Calculated properties

Formula	Case	Functional	Remark	ΔE_conv [eV]
amorphous SiO2 with 1.4 free OH per nm²	reaction Si* + 2 Zn(CH3)2(g) → [2 Zn in Si's place]* + Si(CH3)4(g) at a top Si atom (originally bonded to 4 O), 1.45 nm² cell	RPBE//r²SCAN+rVV10	not checked against measurements; another Si also takes a fifth neighbour, which the equation doesn't show; one patch of a glass that a learned potential made; the site is in a strained three-membered ring; the surface is metastable, as it has a lower form	0.95
bare h-La2O3(0001) slab	reaction La* + TiF4(g) → [1 Ti in La's place, with 1 F adsorbed]* + LaF3(g) at a top La atom (originally bonded to 6 O), 1.20 nm^2 surface supercell	RPBE//r²SCAN+rVV10	not checked against measurements	-0.05
clean CoO(100) slab	reaction Co* + WCl6(g) → [1 W in Co's place, with 4 Cl adsorbed]* + CoCl2(g) at a top Co atom (originally bonded to 5 O), 1.42 nm^2 surface supercell	RPBE//r²SCAN+rVV10	not checked against measurements	-3.09